With PBEsol, we obtain for Hf2Zr5C7 (R-3m) an electronic density of states near the Fermi level (within about 0.4 eV) of 0.158 states/eV per atom. Calculations on Vac_W (q = 0) in TaNbW2S8 (P-6m2) (48-atom supercell) with optB86b-vdW yield an electronic density of states near the Fermi level (within about 0.4 eV) of 0.505 states/eV per atom. With PBEsol, we obtain for F_i (q = 0) in Rb2NaRuF6 (Fm-3m) (30-atom supercell) an electronic density of states near the Fermi level (within about 0.4 eV) of 0.370 states/eV per atom, a spin polarisation of the electronic states near the Fermi level of -65.29 %, a total spin moment ms of the cell of 2 μB and a highest spin moment of any atom of 0.679 μB. With r2SCAN+rVV10, we obtain for MnCo2Si (P4/mmm) an electronic density of states near the Fermi level (within about 0.4 eV) of 0.310 states/eV per atom, a spin polarisation of the electronic states near the Fermi level of 90.28 % and a highest spin moment of any atom of 3.148 μB. Measurements on MnCo2Si (Heusler, Fm-3m) find an ordered moment of 3.57 μB (for Mn). With SOGGA, we obtain for PdAu2Cu4Sn5 (P3m1) an electronic density of states near the Fermi level (within about 0.4 eV) of 0.415 states/eV per atom. With WC, we obtain for UTcC2 (Pnma) an electronic density of states near the Fermi level (within about 0.4 eV) of 1.233 states/eV per atom. Calculations on ZrGe3S2Se6 (P1) with LDA (VWN) yield an electronic density of states near the Fermi level (within about 0.4 eV) of 0.396 states/eV per atom. Calculations on Va_Si (q = 0) (next to 6 Si, 2 Ti, 2 V and 2 Zr) in ZrTiV2Si8 (P1) (36-atom supercell) with r2SCAN+rVV10 yield an electronic density of states near the Fermi level (within about 0.4 eV) of 0.396 states/eV per atom. With LDA, we obtain for Ga_Sc (q = 0) in Sc2CoNiGa10 (P4/mmm) (28-atom supercell) an electronic density of states near the Fermi level (within about 0.4 eV) of 0.349 states/eV per atom. Calculations on Hf3Zr3GeSi2 (P-62m) with optB88-vdW yield an electronic density of states near the Fermi level (within about 0.4 eV) of 0.694 states/eV per atom. Calculations on Pb_Sn in Y4SnBi2 (I-42d) (sublattice concentration 1/4) with PBEsol yield an electronic density of states near the Fermi level (within about 0.4 eV) of 0.860 states/eV per atom. With PBEsol, we obtain for V3Ir2 (Fmmm) an electronic density of states near the Fermi level (within about 0.4 eV) of 0.885 states/eV per atom.